## NiBe3 (Pm-3m, #221)
PBEsol results
D(E) averaged from about 0.2 eV below to about 0.2 eV above E_F: 0.316 states/eV per atom
Fermi-surface average of v_F: 8.274 10⁵ m/s
Voigt–Reuss–Hill shear modulus: 76.50 GPa
Young's modulus (Voigt–Reuss–Hill average): 197.9 GPa
elastic stiffness constant C11: 189.4 GPa
elastic stiffness constant C12: 144.8 GPa